Calculated properties

| compound | symmetry | system | theory | remark | result |
|---|---|---|---|---|---|
| cubic Pd3In | Pm-3m, no. 221 | Bi replacing In, 1-in-8 replacement | mBEEF | - | electronic DOS in a window of about ±0.4 eV centered on the Fermi energy 0.682 states/eV per atom |
| Sr2Cu3O5 | Cmmm | Co substituting for Cu (site 1 of 2), 1 in 12 | r2SCAN | doubtful: the run may have ended in a false, metastable or unconverged electronic or spin state | electronic DOS in a window of about ±0.4 eV centered on the Fermi energy 0.167 states/eV per atom; spin polarization near EF -18.77 %; total spin magnetic moment of the cell 3.18 Bohr magnetons |
| RhPtAl2 | P4/mmm | - | MACE-MPA-0 (machine-learned potential) | - | volume per atom 14.1 Å^3/atom |
| In3NAsSb | Cm | (010) surface, 6.1 Å film | r2SCAN+SOC | - | ionization potential (IP) 5.04 eV |
| tetragonal ordered Mg0.5Zn0.5O (100) | P4/nmm, no. 129 | thickness t = 9.0 Å | HISS | - | conduction band minimum below the vacuum level 2.82 eV |
| Sr3InCrO6 | R-3c | - | HSE06 | not the ground state | calculated largest eigenvalue gap in the neighborhood of the Fermi level 3.571 eV; calculated energy gap between occupied and unoccupied states 3.571 eV; largest atomic spin magnetic moment 2.601 Bohr magnetons |
| tetragonal Nb5Se4 (101) | I4/m, no. 87 | thickness t = 12.9 Å | r2SCAN | - | electronic DOS in a window of about ±0.2 eV centered on the Fermi energy 0.559 states/eV per atom |
| IrPt | - | (001) film, about 8 Å thick, with Co for the outermost Ir | r2SCAN | - | electronic DOS in a window of about ±0.2 eV centered on the Fermi energy 1.252 states/eV per atom; spin polarization near EF -13.57 %; largest atomic spin magnetic moment 2.221 Bohr magnetons |